Simulation summary

Task: estimate the r2SCAN+D3(BJ) result for a sheet of HfTeSe4 (C2/m) (3 layers) (remark: doubtful).
Answer: CBM effective mass 0.15 m0

Task: estimate the DFT-LDA result for a nanosheet of SiC (R3m, no. 160) (layer count 1).
Answer: CBM effective mass 0.38 m0